{"compound": "PdYLiGe", "space_group": "No. 216", "method": "r²SCAN", "average electron effective mass [m_0]": 0.43}
{"compound": "SnP3O9", "space_group": "P-6c2", "method": "r²SCAN", "mean Sn Bader volume [Å^3]": 13.5, "mean P Bader volume [Å^3]": 2.9, "mean O Bader volume [Å^3]": 17.2}